Within HISS, monoclinic ordered In0.5Ga0.5S(100) in P21/m (12.7-Å-thick slab) (remark: doubtful: it includes the strain energy of another functional's geometry) is found to have a γ_surf of 0.09 J m-2.